Relaxed structures from a DFT study of interstitial In near the interface of amorphous SiO2 on amorphous InGaZnO4 (model 2)

They can include metastable forms and reference structures, such as a clean host or a free molecule. Learned potentials proposed many of the starting structures, and made any amorphous part.

A periodic cell (Ga20In21O150Si35Zn20, charge +2, net moment 1 μB), relaxed in r2SCAN:
246
Lattice="11 0 0 0 11 0 0 0 26.7144" pbc="T T T"
O 7.027 1.382 0.051
In 8.441 5.796 0.124
O 3.506 8.982 0.135
O 7.321 3.871 0.52
Zn 10.722 3.473 0.664
O 6.72 6.887 0.758
O 9.654 10.42 0.799
Zn 5.863 0.161 0.907
O 6.731 9.449 0.888
Ga 2.542 10.435 1.079
Zn 2.694 7.466 1.221
O 9.746 7.681 1.227
Zn 2.364 2.492 1.672
O 3.983 6.147 1.696
O 4.201 0.029 1.77
O 1.413 9.134 1.8
Zn 10.543 0.557 2.145
O 9.749 2.397 2.073
O 1.052 4.011 2.052
O 9.093 5.266 2.119
O 1.522 0.809 2.176
In 8.471 9.104 2.155
Zn 10.735 6.47 2.358
In 7.942 3.417 2.565
In 5.727 6.597 2.608
O 3.562 3.216 2.906
O 1.526 6.766 2.893
O 6.645 1.933 3.242
In 2.847 5.137 3.174
O 7.497 7.593 3.428
Ga 4.604 10.212 3.43
O 9.074 10.742 3.377
Ga 1.678 8.492 3.607
O 6.798 5.016 3.665
O 3.575 8.711 3.688
O 6.418 10.168 3.733
In 0.029 3.376 3.759
Ga 8.527 5.938 3.865
Zn 4.859 2.314 3.968
Zn 1.952 0.665 4.116
Ga 7.527 0.611 4.176
O 9.17 4.026 4.449
O 4.459 6.209 4.449
O 10.101 6.712 4.421
O 3.873 0.552 4.476
O 0.919 9.914 4.596
O 0.426 1.651 4.842
O 1.587 4.573 5.045
Zn 6.903 8.615 5.067
Zn 10.076 10.897 5.082
Ga 5.79 5.078 5.333
O 4.634 3.619 5.444
Ga 3.777 7.643 5.5
O 1.85 7.669 5.51
O 8.616 1.248 5.559
O 5.101 8.953 5.952
O 8.411 9.501 5.957
Ga 2.909 3.673 6.056
In 0.296 6.174 6.064
O 6.7 6.663 6.097
O 2.654 1.839 6.444
In 8.962 3.202 6.409
Ga 1.175 9.326 6.4
In 4.308 0.008 6.511
O 6.11 1.003 6.485
O 6.985 4.133 6.572
Ga 0.851 1.636 6.813
O 0.038 10.915 6.892
Zn 7.785 0.296 7.159
O 9.521 5.313 7.165
O 4.034 6.68 7.165
O 2.744 9.726 7.233
O 10.875 3.092 7.301
Ga 7.704 5.742 7.37
O 10.918 8.262 7.405
Ga 9.091 8.704 7.425
Zn 5.668 7.73 7.521
Zn 6.208 2.601 7.62
O 3.004 4.075 7.845
O 8.16 2.209 8.227
O 1.105 6.028 8.188
O 8.152 7.435 8.322
Ga 3.013 5.852 8.434
Zn 3.137 2.225 8.484
O 4.231 0.549 8.611
O 8.628 10.153 8.608
Zn 10.864 4.52 8.667
O 1.341 1.285 8.823
In 10.566 10.974 8.961
O 7.019 5.402 9.13
O 5.535 8.795 9.055
Ga 0.691 7.686 9.19
In 3.566 9.562 9.182
O 5.635 2.877 9.48
O 2.654 7.597 9.64
Ga 8.615 2.724 9.926
Ga 8.619 6.293 9.851
O 0.759 9.523 9.852
Ga 5.668 4.606 10.083
O 3.922 5.374 10.103
In 7.249 9.248 10.144
O 10.154 1.642 10.172
O 9.381 4.494 10.152
O 10.273 7.171 10.223
Ga 1.056 2.162 10.428
In 4.784 1.212 10.539
O 3.058 2.473 10.561
O 0.982 4.01 10.765
O 3.499 10.491 11.146
O 6.129 10.77 11.121
O 7.816 7.354 11.16
Ga 3.561 7.11 11.291
Ga 2.797 4.155 11.385
O 8.001 2.147 11.576
O 8.781 10.016 11.592
In 1.527 10.097 11.714
O 5.952 4.754 11.893
Zn 10.508 4.803 11.888
Zn 9.774 0.845 11.976
O 0.788 1.144 12.061
O 5.112 7.845 12.058
In 9.614 8.118 12.239
O 2.814 5.774 12.372
O 2.499 8.294 12.41
In 7.254 0.318 12.701
Zn 7.122 3.446 12.761
In 6.699 6.515 12.78
O 10.66 6.43 12.871
In 4.2 9.524 13.044
O 2.901 3.368 13.14
O 0.155 9.359 13.235
Zn 1.383 6.935 13.334
O 6.04 2.013 13.516
O 8.217 4.882 13.543
O 10.442 3.53 13.582
O 8.992 0.68 13.82
In 1.187 2.29 13.772
O 8.107 7.762 13.808
O 2.405 10.606 13.825
O 5.631 10.628 14.133
In 3.583 5.006 14.223
O 5.358 6.196 14.462
Si 1.081 9.941 14.471
Si 9.285 4.181 14.572
Si 5.54 1.147 14.801
O 0.182 0.137 15.117
O 2.244 6.4 15.134
Si 9.547 0.036 15.203
O 4.061 1.526 15.301
O 8.345 3.089 15.349
Si 8.152 8.178 15.372
O 8.954 9.567 15.418
O 4.014 8.269 15.46
O 1.702 2.788 15.625
O 1.389 8.815 15.574
Si 5.303 7.272 15.702
O 9.959 5.025 15.796
O 6.583 8.216 15.825
O 6.567 1.312 16.044
Si 2.527 7.752 16.001
Si 3.156 2.525 16.187
O 3.983 4.016 16.173
O 8.879 7.238 16.434
O 9.143 0.88 16.495
Si 7.984 1.99 16.478
O 5.021 6.34 16.99
Si 9.458 5.887 17.083
Si 4.666 4.837 17.461
O 2.582 7.667 17.592
O 3.065 2.015 17.684
O 5.961 4.039 17.895
O 8.297 5.158 17.938
O 7.994 2.546 17.983
O 10.611 6.264 18.146
O 0.699 0.84 18.423
Si 7.439 3.943 18.55
O 3.613 4.858 18.655
Si 1.954 1.829 18.834
Si 2.6 7.989 19.186
O 1.341 3.244 19.299
O 9.836 9.822 19.252
O 3.011 9.519 19.482
Si 10.822 0.092 19.581
Si 10.875 6.615 19.717
O 1.157 7.59 19.767
O 2.851 1.143 19.994
O 3.668 7.081 19.972
O 7.394 3.931 20.155
Si 3.781 5.489 20.156
O 9.893 1.175 20.376
O 9.694 7.474 20.43
O 0.108 5.219 20.524
Si 2.541 10.656 20.546
Si 9.268 9.025 20.596
O 0.941 10.541 20.63
Si 1.227 4.055 20.696
O 5.239 5.25 20.735
O 2.631 4.797 21.046
O 7.677 9.066 20.956
Si 6.464 4.446 21.384
Si 9.352 0.612 21.806
O 0.95 2.932 21.832
O 9.796 10.006 21.835
O 7.731 0.551 21.909
O 3.171 10.544 22.001
O 5.829 3.202 22.201
Si 7.211 10.015 22.217
O 7.281 5.434 22.332
O 5.622 9.851 22.315
O 10.002 1.524 22.969
Si 4.391 10.598 23.033
Si 0.431 2.263 23.197
O 4.914 1.065 23.447
O 8.768 7.377 23.369
O 9.586 4.952 23.459
Si 5.319 2.61 23.594
Si 8.228 5.853 23.565
O 7.826 9.733 23.706
O 1.348 1.19 24.031
O 3.957 3.328 24.174
O 0.434 3.425 24.307
O 0.926 5.947 24.287
Si 8.843 8.648 24.364
O 3.866 9.883 24.378
Si 10.754 4.853 24.541
O 6.496 2.85 24.705
O 3.198 7.305 24.77
O 10.301 9.131 24.794
O 7.552 5.641 24.99
Si 3.981 8.609 25.348
Si 2.064 6.314 25.372
O 5.557 8.253 25.428
Si 1.194 1.239 25.653
Si 3.487 3.481 25.709
O 8.142 8.207 25.794
O 2.777 4.916 25.915
O 10.245 4.869 26.105
O 10.758 1.766 26.252
O 2.378 2.327 26.259
Si 6.416 2.884 26.325
O 1.524 10.784 26.273
Si 6.705 8.21 26.526
Zn 8.975 0.96 26.619
O 4.803 3.116 26.643
O 1.321 7.089 26.587
In 0.017 8.899 26.703

A periodic cell (Ga20In21O150Si35Zn20, charge +1), relaxed in r2SCAN:
246
Lattice="11 0 0 0 11 0 0 0 26.7144" pbc="T T T"
In 8.396 5.749 0.044
In 10.982 9.012 -0.002
O 3.554 9.06 0.138
Zn 8.979 1.184 0.161
O 6.946 1.436 0.17
O 7.262 3.927 0.533
Zn 10.716 3.52 0.632
O 6.749 6.904 0.708
Zn 5.839 0.128 0.926
O 6.766 9.464 0.89
O 9.678 10.528 0.857
Ga 2.544 10.518 1.073
Zn 2.707 7.539 1.172
O 9.771 7.835 1.293
Zn 2.358 2.574 1.702
O 4.029 6.252 1.67
O 4.179 0.108 1.798
O 9.564 2.364 1.789
O 1.425 9.203 1.752
O 0.999 4.041 2.049
O 9.106 5.326 2.031
O 1.513 0.889 2.184
In 8.503 9.266 2.218
Zn 10.528 0.643 2.274
Zn 10.766 6.511 2.252
In 7.96 3.463 2.585
In 5.783 6.721 2.561
O 1.559 6.823 2.808
O 3.524 3.332 2.969
In 2.923 5.282 3.196
O 6.634 2.115 3.439
O 7.529 7.709 3.419
O 8.999 10.933 3.446
Ga 1.609 8.561 3.531
Ga 4.602 10.339 3.481
O 6.839 5.15 3.626
O 3.511 8.866 3.702
O 6.417 10.29 3.735
Ga 8.575 6.038 3.767
In 0.189 3.557 3.888
Zn 4.825 2.464 4.045
Zn 1.959 0.709 4.114
O 9.244 4.049 4.349
O 10.171 6.742 4.314
Ga 7.412 0.77 4.45
O 4.504 6.37 4.392
O 3.866 0.692 4.511
O 0.779 10.004 4.457
O 0.519 1.766 4.861
O 1.659 4.717 5.08
Zn 6.972 8.752 5.082
Zn 10.022 10.945 5.16
Ga 5.827 5.271 5.29
O 1.781 7.774 5.392
Ga 3.735 7.836 5.41
O 4.658 3.796 5.586
O 8.752 1.387 5.673
O 5.123 9.101 5.916
O 8.556 9.567 5.929
In 0.253 6.328 6.088
O 6.678 6.865 6.113
O 6.265 1.046 6.238
Ga 2.912 3.831 6.195
Ga 1.109 9.416 6.232
In 9.052 3.4 6.412
O 7.092 4.348 6.38
In 4.397 0.133 6.546
O 2.73 2.008 6.593
Ga 0.886 1.724 6.822
O 2.731 9.902 6.928
O 9.515 5.468 6.961
O 3.921 6.797 6.998
O 0.239 10.993 7.019
Zn 6.183 2.827 7.205
Zn 7.948 0.584 7.35
O 10.968 3.225 7.279
Ga 7.783 5.966 7.302
Zn 5.522 7.831 7.437
O 10.963 8.378 7.402
Ga 9.171 8.917 7.502
O 2.769 4.305 7.992
O 8.078 2.422 8.149
O 1.048 6.161 8.111
Ga 3.001 6.184 8.449
O 8.306 7.553 8.396
O 4.51 0.696 8.625
Zn 3.371 2.52 8.705
Zn 0.752 4.303 8.677
O 8.516 10.245 8.664
In 1.869 10.597 8.756
O 1.514 1.655 8.938
O 5.411 3.252 8.916
O 7.252 5.358 9.003
O 5.58 8.509 9.143
Ga 0.614 7.716 9.239
O 2.446 7.581 9.718
Ga 8.609 2.768 9.864
Ga 5.719 4.809 9.874
O 4.242 5.874 9.851
Ga 8.759 6.117 9.879
In 4.274 9.896 9.871
O 0.407 9.588 10.04
In 7.342 8.916 10.062
O 9.947 1.558 10.185
Zn 9.761 10.667 10.166
O 10.311 7.069 10.315
In 5.459 1.665 10.381
O 9.348 4.388 10.396
Ga 0.666 2.017 10.531
O 3.629 2.602 10.708
O 1.033 3.854 10.733
O 6.189 10.701 10.795
O 7.389 2.164 11.151
Ga 3.604 7.066 11.243
O 7.85 7.106 11.184
O 8.677 9.723 11.533
Ga 2.744 3.86 11.61
O 5.971 4.705 11.706
O 3.637 10.594 11.709
In 1.612 10.051 11.807
Zn 10.479 4.602 11.987
O 0.922 1.061 12.064
O 5.119 7.86 12.102
O 2.949 5.597 12.271
In 9.595 7.905 12.313
O 2.518 8.162 12.448
In 7.323 0.2 12.48
Zn 7.044 3.397 12.696
In 6.602 6.419 12.741
O 10.666 6.226 12.945
Zn 1.383 6.825 13.22
O 0.119 9.144 13.229
In 4.138 9.392 13.35
O 6.064 1.916 13.427
O 2.587 3.289 13.358
O 10.371 3.373 13.649
O 8.124 4.701 13.611
O 8.055 7.551 13.835
O 8.695 0.543 13.908
In 0.973 1.975 13.913
O 2.255 10.445 14.025
O 5.724 10.533 14.107
In 3.447 4.912 14.274
O 5.235 6.091 14.419
Si 0.892 9.771 14.528
Si 9.233 4.055 14.63
Si 5.577 1.056 14.713
O 10.968 0.007 15.064
O 2.133 6.303 15.137
O 4.067 1.416 15.19
Si 9.324 10.872 15.198
Si 8.028 8.009 15.383
O 3.879 8.181 15.418
O 8.921 9.336 15.45
O 8.405 2.986 15.53
O 1.637 2.466 15.741
Si 5.181 7.17 15.651
O 6.434 8.147 15.74
O 1.18 8.668 15.671
O 9.936 5.006 15.767
O 6.479 1.297 16.038
Si 2.384 7.653 16.004
Si 3.157 2.33 16.152
O 3.929 3.875 16.163
Si 7.918 1.838 16.545
O 8.57 7.027 16.521
O 8.987 0.641 16.566
O 4.894 6.245 16.936
Si 9.421 5.787 17.093
Si 4.651 4.719 17.418
O 2.545 7.588 17.587
O 3.175 1.863 17.68
O 6.031 4.048 17.801
O 7.875 2.336 18.075
O 8.473 4.905 18.051
O 10.586 6.333 18.079
O 0.743 0.763 18.396
Si 7.439 3.797 18.57
O 3.662 4.724 18.664
Si 2.01 1.747 18.792
O 1.395 3.176 19.226
Si 2.588 7.932 19.172
O 9.843 9.778 19.241
O 3.018 9.458 19.468
Si 10.844 0.04 19.552
Si 10.857 6.589 19.669
O 1.154 7.541 19.777
O 3.673 7.015 19.913
O 2.861 1.083 20.002
Si 3.784 5.429 20.131
O 7.319 3.827 20.167
O 9.935 1.139 20.344
O 0.09 5.15 20.403
O 9.69 7.439 20.423
Si 2.545 10.593 20.537
Si 1.224 4.002 20.61
Si 9.273 8.996 20.591
O 0.948 10.471 20.609
O 5.223 5.235 20.765
O 2.603 4.771 21.003
O 7.681 9.057 20.952
Si 6.463 4.444 21.392
Si 9.388 0.599 21.782
O 0.948 2.893 21.756
O 9.806 9.985 21.824
O 7.765 0.556 21.876
O 3.165 10.473 21.996
O 7.335 5.478 22.239
Si 7.229 10.032 22.201
O 5.849 3.248 22.279
O 5.637 9.903 22.298
O 10.036 1.519 22.938
Si 4.388 10.619 23.016
Si 0.456 2.278 23.159
O 8.802 7.415 23.337
O 4.847 1.113 23.401
O 9.616 4.996 23.395
Si 8.255 5.89 23.495
Si 5.287 2.635 23.635
O 7.83 9.748 23.692
O 1.388 1.239 24.016
O 3.937 3.379 24.202
O 0.479 3.488 24.216
O 0.94 6.015 24.256
Si 8.874 8.683 24.342
O 3.898 9.923 24.379
Si 10.78 4.901 24.484
O 6.441 2.818 24.773
O 3.223 7.357 24.789
O 10.326 9.174 24.773
O 7.542 5.646 24.897
Si 2.054 6.388 25.364
O 5.596 8.304 25.424
Si 4.018 8.658 25.356
Si 1.197 1.299 25.638
Si 3.455 3.549 25.73
O 8.186 8.213 25.768
O 2.743 4.984 25.925
O 10.25 4.91 26.041
O 10.773 1.848 26.183
O 2.366 2.39 26.273
O 1.539 10.848 26.262
Si 6.35 2.905 26.391
Si 6.758 8.247 26.512
O 1.305 7.17 26.565
O 4.748 3.203 26.692

A periodic cell (Ga20In21O150Si35Zn20, charge +3), relaxed in r2SCAN:
246
Lattice="11 0 0 0 11 0 0 0 26.7144" pbc="T T T"
In 8.42 5.731 0.044
O 7.001 1.371 0.09
O 3.55 9.002 0.135
Zn 10.76 3.464 0.539
O 7.29 3.862 0.519
O 6.763 6.867 0.721
O 9.646 10.477 0.805
Zn 5.837 0.11 0.883
O 6.729 9.421 0.889
Ga 2.557 10.451 1.031
Zn 2.699 7.487 1.164
O 9.777 7.783 1.252
Zn 2.395 2.523 1.62
O 4.001 6.193 1.667
O 4.195 0.041 1.801
O 1.436 9.149 1.759
O 1.107 4.086 1.913
O 9.76 2.472 1.999
O 9.13 5.297 2.049
O 1.508 0.838 2.064
Zn 10.48 0.621 2.172
Zn 10.782 6.496 2.224
In 8.481 9.185 2.161
In 7.935 3.425 2.549
In 5.762 6.66 2.541
O 3.53 3.236 2.94
O 1.538 6.78 2.888
In 2.879 5.176 3.136
O 6.63 2.023 3.359
O 7.513 7.655 3.416
O 8.991 10.827 3.4
Ga 1.64 8.523 3.535
Ga 4.591 10.264 3.482
In 0.014 3.515 3.563
O 6.827 5.09 3.594
O 3.535 8.765 3.708
Ga 8.567 6.007 3.765
O 6.391 10.201 3.811
Zn 1.945 0.659 3.95
Zn 4.83 2.384 4.006
Ga 7.381 0.705 4.415
O 9.206 4.077 4.378
O 4.502 6.28 4.389
O 10.144 6.744 4.361
O 3.809 0.602 4.51
O 0.868 9.944 4.519
O 0.535 1.82 4.589
O 1.661 4.635 5.051
Zn 6.955 8.687 5.094
Zn 9.918 10.724 5.116
Ga 5.841 5.203 5.259
Ga 3.778 7.724 5.408
O 1.817 7.742 5.515
O 8.714 1.282 5.618
O 4.702 3.702 5.551
In 0.325 6.139 5.974
O 4.978 9.103 6.015
O 8.518 9.476 5.999
O 6.709 6.814 6.098
O 6.2 1.031 6.228
Ga 2.964 3.803 6.168
In 9.016 3.276 6.347
Ga 1.175 9.349 6.294
Ga 0.869 1.854 6.403
O 7.103 4.308 6.378
In 4.289 0.181 6.563
O 2.699 1.966 6.576
O 0.154 0.142 6.724
O 3.977 6.759 7.029
O 9.589 5.341 7.074
Zn 6.139 2.798 7.205
Zn 7.858 0.52 7.333
O 10.915 3.097 7.278
Ga 7.793 5.858 7.318
Zn 5.613 7.765 7.451
O 2.509 10 7.46
O 10.954 8.639 7.609
Ga 9.056 8.887 7.634
O 2.846 4.291 7.919
O 8.06 2.373 8.106
O 1.021 6.161 8.106
Ga 2.966 6.1 8.399
O 8.285 7.417 8.372
O 4.476 0.524 8.638
Zn 10.945 4.551 8.588
In 0.863 10.911 8.615
O 8.446 10.263 8.718
Zn 3.277 2.616 8.835
O 5.365 3.125 8.926
O 7.195 5.288 9.048
O 5.524 8.633 9.079
Ga 0.621 7.744 9.215
O 1.657 1.607 9.278
In 3.739 9.62 9.268
O 2.502 7.792 9.546
Ga 8.595 2.731 9.814
O 4.183 5.87 9.841
Ga 5.637 4.698 9.894
Ga 8.711 6.185 9.855
O 9.992 1.519 10.106
O 9.531 4.394 10.119
O 0.322 9.679 10.153
O 10.321 7.109 10.299
Zn 9.479 10.673 10.328
In 5.327 1.432 10.378
In 6.872 8.831 10.576
Ga 0.641 2.114 10.706
O 3.74 2.709 10.819
O 1.066 3.883 10.967
O 7.354 2.134 11.086
O 3.389 10.526 11.093
Ga 3.709 7.041 11.261
O 7.881 7.052 11.261
O 5.985 10.661 11.317
O 5.922 4.746 11.718
O 8.55 9.681 11.673
Ga 2.787 3.888 11.757
In 1.514 10.13 11.858
Zn 10.583 4.701 11.989
O 5.31 7.906 11.95
O 0.84 1.117 12.213
O 3.033 5.652 12.339
O 2.676 8.23 12.326
In 9.622 7.922 12.369
Zn 6.947 3.389 12.639
In 7.389 0.339 12.667
In 6.691 6.342 12.872
O 10.778 6.314 12.922
In 4.301 9.66 12.872
Zn 1.474 7.007 13.276
O 0.267 9.085 13.336
O 6.103 1.944 13.545
O 2.625 3.366 13.506
O 8.092 4.727 13.516
O 10.338 3.481 13.647
O 8.961 0.722 13.83
O 8.133 7.556 13.9
O 2.423 10.456 13.875
In 0.928 2.131 14.008
O 5.664 10.566 14.153
In 3.457 5.035 14.385
O 5.261 6.214 14.452
Si 9.165 4.118 14.611
Si 1.093 9.846 14.562
Si 5.568 1.072 14.82
O 0.139 0.084 15.035
O 2.154 6.481 15.148
Si 9.486 0.006 15.156
O 4.084 1.491 15.288
O 8.927 9.516 15.321
O 8.284 3.049 15.448
Si 8.135 8.125 15.422
O 3.991 8.245 15.604
Si 5.27 7.247 15.746
O 1.618 2.519 15.838
O 9.824 5.072 15.755
O 6.561 8.177 15.83
O 1.381 8.88 15.804
O 6.563 1.212 16.091
Si 2.502 7.76 16.114
Si 3.146 2.404 16.231
O 3.9 3.954 16.221
O 9.151 0.806 16.503
Si 7.969 1.898 16.535
O 8.85 7.281 16.569
O 5.053 6.233 16.984
Si 9.394 5.867 17.112
Si 4.644 4.755 17.497
O 3.178 1.917 17.748
O 2.574 7.536 17.686
O 5.919 3.919 17.925
O 8.231 5.095 17.92
O 7.983 2.455 18.038
O 10.575 6.176 18.164
O 0.74 0.768 18.432
Si 7.412 3.865 18.559
O 3.595 4.846 18.686
Si 1.997 1.76 18.843
O 9.842 9.765 19.249
O 1.374 3.188 19.267
Si 2.567 7.927 19.264
O 2.98 9.463 19.521
Si 10.829 0.038 19.576
Si 10.841 6.55 19.731
O 1.107 7.543 19.809
O 2.845 1.09 20.05
O 3.621 7.037 20.084
O 7.404 3.898 20.163
Si 3.763 5.444 20.197
O 9.889 1.124 20.354
O 9.65 7.412 20.43
O 0.1 5.149 20.521
Si 9.249 8.974 20.584
Si 2.514 10.603 20.584
Si 1.226 3.989 20.666
O 5.233 5.207 20.737
O 0.916 10.494 20.662
O 7.653 9.031 20.932
O 2.623 4.716 21.072
Si 6.482 4.443 21.377
Si 9.338 0.572 21.782
O 0.926 2.854 21.782
O 9.76 9.959 21.833
O 7.715 0.526 21.88
O 3.125 10.48 22.049
O 5.883 3.208 22.229
Si 7.189 9.994 22.18
O 7.295 5.481 22.276
O 5.598 9.846 22.279
O 9.981 1.482 22.957
Si 4.383 10.59 23.021
Si 0.411 2.226 23.158
O 4.893 1.069 23.41
O 9.591 4.954 23.396
O 8.822 7.386 23.36
Si 8.245 5.87 23.508
Si 5.323 2.6 23.586
O 7.778 9.71 23.686
O 1.345 1.171 23.996
O 3.967 3.337 24.161
O 0.433 3.416 24.248
O 0.937 5.953 24.25
Si 8.847 8.674 24.331
O 3.914 9.902 24.404
Si 10.765 4.852 24.467
O 6.482 2.809 24.728
O 3.199 7.318 24.781
O 10.282 9.222 24.771
O 7.544 5.634 24.921
Si 4.01 8.61 25.341
Si 2.055 6.32 25.352
O 5.577 8.222 25.422
Si 1.19 1.22 25.609
Si 3.473 3.483 25.681
O 8.176 8.207 25.775
O 2.762 4.918 25.901
O 10.247 4.875 26.035
O 10.749 1.751 26.194
O 2.364 2.321 26.224
O 1.526 10.764 26.228
Si 6.38 2.859 26.338
Si 6.741 8.2 26.501
Zn 8.958 0.966 26.561
O 1.301 7.096 26.569
O 4.768 3.111 26.651
In -0.001 8.954 26.668

A periodic cell (Ga20In21O150Si35Zn20, charge +3), relaxed in r2SCAN:
246
Lattice="11 0 0 0 11 0 0 0 26.7144" pbc="T T T"
O 7.035 1.384 0.107
In 8.466 5.768 0.05
O 3.564 8.997 0.145
O 7.335 3.878 0.525
Zn 10.789 3.485 0.608
O 6.78 6.878 0.709
O 9.688 10.465 0.768
Zn 5.865 0.113 0.888
O 6.775 9.436 0.86
Ga 2.582 10.454 1.065
Zn 2.726 7.478 1.175
O 9.803 7.743 1.204
Zn 2.449 2.513 1.661
O 4.03 6.169 1.662
O 4.227 0.051 1.807
O 1.422 9.169 1.758
O 1.134 4.048 1.993
Zn 10.582 0.603 2.107
O 9.817 2.453 2.056
O 9.153 5.303 2.055
In 8.533 9.16 2.114
O 1.568 0.843 2.156
Zn 10.805 6.48 2.239
In 8.001 3.457 2.549
In 5.789 6.645 2.535
O 1.575 6.79 2.833
O 3.573 3.226 2.992
In 2.892 5.172 3.139
O 9.107 10.816 3.345
O 6.702 2.043 3.36
O 7.551 7.66 3.382
Ga 1.635 8.529 3.534
Ga 4.635 10.28 3.497
O 6.864 5.096 3.606
In 0.093 3.437 3.689
O 3.541 8.799 3.681
O 6.462 10.241 3.726
Ga 8.599 6.016 3.78
Zn 4.895 2.354 4.035
Zn 1.994 0.69 4.078
Ga 7.595 0.662 4.176
O 9.246 4.075 4.392
O 4.523 6.278 4.381
O 10.175 6.747 4.361
O 0.858 9.971 4.514
O 3.89 0.606 4.56
O 0.496 1.724 4.792
O 1.648 4.613 5.028
Zn 7.025 8.703 5.042
Zn 10.066 10.859 5.117
Ga 5.858 5.204 5.257
O 1.821 7.727 5.419
Ga 3.776 7.747 5.365
O 8.675 1.267 5.597
O 4.73 3.686 5.559
O 5.135 9.056 5.858
O 8.637 9.485 5.874
In 0.341 6.218 6.027
Ga 2.955 3.732 6.105
O 6.766 6.807 6.071
In 9.01 3.295 6.347
Ga 1.172 9.373 6.28
O 7.107 4.316 6.406
In 4.362 0.019 6.626
O 6.131 1.011 6.576
O 2.705 1.931 6.633
Ga 0.853 1.77 6.676
O 0.336 0.024 7.031
O 3.976 6.812 7.003
O 9.601 5.404 7.112
O 2.749 9.749 7.138
Zn 6.096 2.845 7.231
Zn 7.88 0.546 7.324
O 10.897 3.171 7.267
Ga 7.801 5.888 7.324
Zn 5.601 7.79 7.357
O 0.024 8.396 7.448
Ga 9.228 8.866 7.456
O 2.87 4.367 7.804
O 8.08 2.407 8.112
O 1.079 6.177 8.232
Ga 2.999 6.144 8.383
O 8.348 7.513 8.363
Zn 10.954 4.582 8.607
O 8.622 10.238 8.603
In 1.949 10.882 8.677
O 4.108 0.304 8.864
Zn 3.168 2.857 8.898
O 5.307 3.161 8.96
O 5.769 8.528 9.021
O 1.509 1.793 9.133
O 7.184 5.37 9.05
Ga 0.712 7.837 9.232
O 2.604 7.859 9.667
Ga 8.538 2.815 9.824
Ga 5.629 4.771 9.889
O 4.087 5.804 9.879
Ga 8.756 6.249 9.851
In 7.469 9.008 10.013
O 0.642 9.817 9.961
O 9.498 4.486 10.13
In 4.403 9.508 10.087
Zn 9.867 10.753 10.059
O 9.88 1.644 10.277
O 10.325 7.303 10.292
In 5.256 1.534 10.388
Ga 0.587 2.122 10.672
O 3.611 2.701 10.828
O 6.196 10.685 10.821
O 0.982 3.897 10.985
O 7.268 2.256 11.077
O 7.856 7.194 11.178
Ga 3.479 7.021 11.274
O 8.783 9.835 11.468
O 3.491 10.564 11.549
O 5.89 4.809 11.714
Ga 2.677 3.88 11.785
O 5.019 7.968 11.921
In 1.489 10.11 11.919
Zn 10.47 4.673 12.01
O 0.864 1.115 12.177
In 7.386 0.332 12.419
O 2.886 5.636 12.376
In 9.558 7.999 12.352
O 2.433 8.181 12.456
Zn 6.91 3.457 12.682
In 6.568 6.509 12.716
O 10.597 6.307 12.933
Zn 1.306 6.881 13.346
O 0.087 9.165 13.335
In 4.048 9.422 13.344
O 6.037 1.909 13.39
O 2.562 3.345 13.527
O 8.052 4.788 13.525
O 10.262 3.434 13.643
O 7.976 7.683 13.824
O 8.739 0.623 13.855
In 0.865 2.086 14.01
O 2.25 10.444 14.043
O 5.63 10.547 14.043
In 3.421 5.005 14.385
O 5.186 6.253 14.37
Si 9.113 4.132 14.602
Si 0.882 9.825 14.618
Si 5.524 1.058 14.687
O 10.969 0.087 15.083
O 4.033 1.466 15.178
O 2.079 6.4 15.197
Si 9.316 10.972 15.183
Si 7.994 8.115 15.393
O 8.872 9.452 15.443
O 8.214 3.088 15.46
O 3.845 8.262 15.453
O 9.845 5.049 15.739
Si 5.157 7.26 15.67
O 1.586 2.462 15.833
O 6.411 8.229 15.791
O 1.168 8.764 15.789
O 6.457 1.257 15.993
Si 2.371 7.733 16.093
Si 3.127 2.351 16.18
O 3.883 3.912 16.199
O 9 0.798 16.513
Si 7.847 1.914 16.508
O 8.602 7.13 16.486
O 4.866 6.266 16.895
Si 9.377 5.848 17.079
Si 4.593 4.768 17.457
O 3.19 1.87 17.7
O 2.584 7.623 17.657
O 5.952 4.083 17.861
O 7.821 2.409 18.032
O 8.373 4.997 18.002
O 10.564 6.327 18.068
O 0.754 0.754 18.419
Si 7.395 3.86 18.567
O 3.587 4.82 18.682
Si 2.016 1.747 18.812
O 1.392 3.174 19.236
O 9.861 9.771 19.243
Si 2.577 7.95 19.253
O 3 9.475 19.541
Si 10.844 0.043 19.574
Si 10.834 6.58 19.664
O 1.122 7.542 19.787
O 2.868 1.101 20.03
O 3.643 7.037 20.027
O 7.342 3.873 20.165
Si 3.748 5.444 20.187
O 9.901 1.131 20.348
O 0.069 5.141 20.395
O 9.655 7.422 20.405
Si 1.201 3.994 20.621
Si 9.256 8.983 20.576
Si 2.533 10.627 20.592
O 0.935 10.516 20.667
O 5.197 5.201 20.779
O 7.661 9.044 20.927
O 2.575 4.755 21.045
Si 6.457 4.432 21.396
Si 9.355 0.577 21.779
O 0.904 2.882 21.766
O 9.776 9.963 21.821
O 7.732 0.534 21.88
O 3.149 10.525 22.054
O 5.874 3.193 22.248
Si 7.204 10.003 22.183
O 7.303 5.455 22.283
O 5.614 9.854 22.294
O 10.006 1.478 22.956
Si 4.4 10.597 23.041
Si 0.43 2.235 23.154
O 8.817 7.383 23.333
O 9.616 4.96 23.407
O 4.924 1.061 23.464
Si 8.259 5.864 23.509
Si 5.341 2.597 23.62
O 7.81 9.718 23.681
O 1.366 1.188 24.008
O 3.986 3.336 24.188
O 0.453 3.417 24.25
O 0.962 5.947 24.256
Si 8.871 8.665 24.314
O 3.904 9.895 24.405
Si 10.787 4.851 24.483
O 6.509 2.821 24.746
O 10.318 9.187 24.748
O 3.228 7.313 24.779
O 7.574 5.636 24.93
Si 4.021 8.611 25.349
Si 2.083 6.32 25.353
O 5.594 8.241 25.412
Si 1.218 1.246 25.626
Si 3.503 3.494 25.711
O 8.197 8.201 25.756
O 2.787 4.926 25.919
O 10.28 4.868 26.054
O 10.78 1.774 26.226
O 2.394 2.336 26.254
O 1.558 10.796 26.259
Si 6.417 2.875 26.358
Si 6.763 8.207 26.485
Zn 8.985 0.976 26.565
O 1.332 7.105 26.562
In 0.044 8.94 26.645
O 4.804 3.127 26.675
